DFT results

formula	space group	system	theory	remark	substitution energy E_sub [eV]
Ca4 N8 Ta1 Zr3	R3̄m	O-for-N substitution (ON) (next to 3 Ca and 3 Zr), 1 in 16	HSE	-	-2.48
MoSi5C6	P3m1	Ga substituting for Si (site 4 of 5), 1 in 20	MS-PBEl	doubtful: it includes the strain energy of another functional's geometry	2.05
Al2 Co1 Cu3 Hf2	P3m1	Cd-for-Cu substitution (CdCu) (next to 3 Al, 3 Co, 1 Cu and 4 Hf), 1 in 12	rev-vdW-DF2	doubtful: it includes the strain energy of another functional's geometry	1.18
D022 NbPd3	I4/mmm	Li substituting for Pd (site 2 of 2), 1 in 27	HSE	-	0.91
pyrite IrO₂	-	F-for-O substitution (FO), 1 in 16	r2SCAN+D3(BJ)-ATM	-	-0.01
Al1 Au1 Cu1	Ama2	In-for-Au substitution (InAu), 1 in 12	HSE	doubtful	0.95
ordered CdS₀.₅Se₀.₅	Pmm2	In-for-Cd substitution (InCd) (site 5 of 6), 1 in 16	r²SCAN	-	0.85
Y4Rh	I-42d	Pd substituting for Rh, 1 in 6	HSE	doubtful	0.58
Cu1 Hf1 Ni2	I4/mmm	Zr-for-Hf substitution (ZrHf), 1 in 8	OFR2	doubtful: it includes the strain energy of another functional's geometry	0.23
chalcopyrite AgAlS₂	-	Re-for-Ag substitution (ReAg), 1 in 8	SevenNet-0 (machine-learned potential)	-	2.85
Fr2TlRhF6	Fm-3m	Pb substituting for Tl, 1 in 4	r²SCAN	doubtful	0.82
ordered Sn₀.₁Ge₀.₉	I4̄m2	Bi-for-Sn substitution (BiSn), 1 in 5	DFT-LDA	-	1.06
Ga3 La1 Ru2	P6/mmm	Si-for-Ga substitution (SiGa), 1 in 18	PET-MAD-S 1.6 (machine-learned potential)	-	-0.29
AlB2-type MgB2	P6/mmm	Lu substituting for Mg, 1 in 24	HSE	-	-1.63
Sn1 Te8 Ti1 Zr2	P2/m	I-for-Te substitution (ITe) (next to 1 Sn, 1 Ti and 1 Zr), 1 in 16	rVV10	-	-1.02
Cu1 Se2 Y1	P2₁/c	La-for-Y substitution (LaY), 1 in 8	r²SCAN	-	-0.39
Ba1 K2 O4 Pt1	I4̄m2	Bi-for-Pt substitution (BiPt), 1 in 4	TM	doubtful: it includes the strain energy of another functional's geometry	-0.48
Rb1 S1 Tl1	P3m1	Se-for-S substitution (SeS), 1 in 9	r²SCAN	-	-0.07
ordered Hg₀.₄Zn₀.₆S₀.₈Se₀.₂	Cm	Sb-for-S substitution (SbS) (site 3 of 4), 1 in 20	r2SCAN+D3(BJ)-ATM+SOC	doubtful: it includes the strain energy of another functional's geometry	2.62
NiAs-type SnCu	-	Au-for-Cu substitution (AuCu), 1 in 16	HSE	-	-0.28
B1 La1 Mn2 Si2	P4/mmm	Ga-for-Si substitution (GaSi), 1 in 8	r2SCAN+rVV10	doubtful	0.05
Hf2SnS3Se3	P3m1	Al substituting for Sn, 1 in 4	GGA-PBEsol	doubtful: it includes the strain energy of another functional's geometry	-0.99
B6 Co21 Mn2	Fm3̄m	C-for-B substitution (CB), 1 in 6	GGA-PBEsol	-	1.00
ordered Zr₀.₅Ti₀.₅TaN₂	Pmm2	Hf-for-Ti substitution (HfTi), 1 in 4	PET-MAD-S 1.6 (machine-learned potential)	-	-0.11